{"formula": "(010)-oriented Cu2HgGeS3Te surface", "sg": "Cm", "case": "t_film = 7.9 Å", "xc": "r2SCAN+SOC", "remark": "doubtful: it includes the strain energy of another functional's geometry", "surface energy [J/m^2]": 0.4}
{"formula": "(110)-oriented CdGeN2 surface", "sg": "I-42d", "case": "t_film = 6.9 Å", "xc": "r2SCAN+D3(BJ)", "ionisation energy [eV]": 5.7}
{"formula": "EuPtGe", "sg": "P213", "case": "La substituting for Eu, 1 in 8", "xc": "GGA-PBEsol", "ΔE_sub [eV]": -0.3}
{"formula": "wurtzite InN", "sg": "P63mc", "case": "Co substituting for In, 1 in 18", "xc": "r2SCAN meta-GGA", "ΔE_sub [eV]": 1.9}
{"formula": "(010)-oriented NiCu5Al6 surface", "sg": "Cmmm", "case": "t_film = 12.3 Å", "xc": "r2SCAN meta-GGA", "surface energy [J/m^2]": 0.9}
{"formula": "(100)-oriented Mg4PtCu surface", "sg": "I422", "case": "t_film = 12.8 Å", "xc": "r2SCAN meta-GGA", "workfunction [eV]": 3.4}
{"formula": "MoRh2Zn", "sg": "P4/mmm", "xc": "PET-OMAD-S (machine-learned potential)", "remark": "without LO-TO splitting", "maximum zone-center phonon frequency (no LO-TO splitting) [cm^-1]": 237}
{"formula": "NbCuAl2", "sg": "P4/mmm", "xc": "GGA-PBEsol", "N(E) within ~0.4 eV of EF [states/eV per atom]": 0.291}
{"formula": "Ge5Si2C9", "sg": "Pm", "xc": "optB86b-vdW", "N(E) within ~0.4 eV of EF [states/eV per atom]": 0.146}
{"formula": "Nb3Ir", "sg": "Pm-3n", "case": "Li substituting for Nb, 1 in 24", "xc": "HSE06 hybrid DFT", "remark": "doubtful", "ΔE_sub [eV]": 1.8}
{"formula": "Ba2TaO4", "sg": "I4/mmm", "case": "(001) surface, 6.6 Å film", "xc": "HSE06 hybrid DFT", "calculated band gap [eV]": 0.0}
{"formula": "YSc2Pd4Zn", "sg": "R-3m", "case": "point defect Ga_Zn, 1/4 substitution", "xc": "r2SCAN meta-GGA", "ΔE_sub [eV]": -0.3}
{"formula": "Ta5VPt2", "sg": "P-4m2", "case": "Ni substituting for Pt, 1 in 8", "xc": "r2SCAN meta-GGA", "lattice parameter a [Å]": 5.124, "unit cell dimension c [Å]": 5.060, "mean distance between the dopant and its 12 nearest neighbours [Å]": 2.812, "per-atom volume change ΔV/V0 [%]": -0.760}
{"formula": "Au5CuBi", "sg": "P4/mmm", "case": "Ag substituting for Cu, 1 in 4", "xc": "PET-OMat-S (machine-learned potential)", "ΔE_sub [eV]": -0.1}
{"formula": "In2GaAlN4", "sg": "P-42m", "xc": "r2SCAN meta-GGA", "lattice parameter a [Å]": 4.688, "unit cell dimension c [Å]": 4.758}
{"formula": "ScInSe2", "sg": "R3m", "case": "P substituting for Se (site 2 of 2), 1 in 14", "xc": "r2SCAN meta-GGA", "lattice parameter a [Å]": 3.895, "unit cell dimension c [Å]": 23.32, "mean distance between the dopant and its 3 nearest neighbours [Å]": 2.675, "per-atom volume change ΔV/V0 [%]": -0.112}
{"formula": "Na4In3RhSe8", "sg": "R-3m", "xc": "PET-OMat-S (machine-learned potential)", "shear modulus (VRH average) [GPa]": 22.03, "aggregate Young's modulus Y (VRH) [GPa]": 55.89, "stiffness matrix element C11 [GPa]": 85.34, "stiffness matrix element C12 [GPa]": 30.21, "stiffness matrix element C13 [GPa]": 22.00, "stiffness matrix element C33 [GPa]": 54.54}
{"formula": "(10-10)-oriented ScCuIn surface", "sg": "P-62m", "case": "t_film = 6.3 Å", "xc": "vdW-DF2", "N(E) within ~0.2 eV of EF [states/eV per atom]": 1.042}
{"formula": "Be3HgS4", "sg": "P-43m", "xc": "MACE-MPA-0 (machine-learned potential)", "bulk elastic modulus [GPa]": 73}
{"formula": "(100)-oriented CdHg2Zn2Se5 surface", "sg": "Imm2", "case": "t_film = 8.3 Å", "xc": "HISS", "calculated band gap [eV]": 2.0}
{"formula": "(311)-oriented VRh3 surface", "sg": "Pm-3m", "case": "t_film = 6.8 Å", "xc": "HSE12s", "calculated band gap [eV]": 0.0}
{"formula": "(11-20)-oriented RhCu2Al3 surface", "sg": "P-3m1", "case": "t_film = 6.3 Å", "xc": "r2SCAN meta-GGA", "N(E) within ~0.2 eV of EF [states/eV per atom]": 0.374}
{"formula": "pyrochlore In2Si2O7", "case": "point defect Au_Si, 1/8 substitution", "xc": "HSE06 hybrid DFT", "calculated largest gap near EF [eV]": 2.042, "calculated HOMO-LUMO energy gap ΔEHL [eV]": 2.042, "total spin moment ms of the cell [μB]": 1, "maximum spin magnetic moment on a single atom [μB]": 0.380}
{"formula": "Ni4Cu", "sg": "C2/m", "xc": "PET-OMat-S (machine-learned potential)", "average volume per atom [A^3/atom]": 11}
{"formula": "(11-20)-oriented YSc2N surface", "sg": "R-3m", "case": "t_film = 4.9 Å", "xc": "r2SCAN+D3(BJ)+SOC", "workfunction [eV]": 3.1}
{"formula": "Mg4Hf4Cu3AgZn4", "sg": "P-43m", "xc": "r2SCAN meta-GGA", "remark": "doubtful", "N(E) within ~0.4 eV of EF [states/eV per atom]": 0.358}
{"formula": "Ag4Cu3", "sg": "C2/m", "xc": "r2SCAN+D4", "calculated band gap [eV]": 0.0}
{"formula": "ZnInGe", "sg": "P-1", "xc": "r2SCAN meta-GGA", "remark": "doubtful: it relaxed to a cell whose proportions differ from the given one's by over 8%", "calculated band gap [eV]": 0.0}
{"formula": "(010)-oriented TiPtGe2 surface", "sg": "Pmc21", "case": "t_film = 19.3 Å", "xc": "r2SCAN meta-GGA", "mean nearest-neighbour distance [Å]": 2.535, "distance between the top and bottom atomic planes of the slab [Å]": 17.52, "minimum distance between any two atoms [Å]": 2.445}
{"formula": "TiO2", "sg": "Pnma", "experimental value": "TiO2 (anatase, I41/amd): smallest direct gap 3.5 eV", "xc": "SCAN", "calculated smallest direct gap [eV]": 3.705}
{"formula": "(110)-oriented Y4Au3Zn surface", "sg": "P4/mmm", "case": "t_film = 10.1 Å", "xc": "r2SCAN+SOC", "calculated band gap [eV]": 0.0}
{"formula": "Sr2La3ScSn2O12", "sg": "R3", "xc": "r2SCAN meta-GGA", "E_f [eV/atom]": -3.1}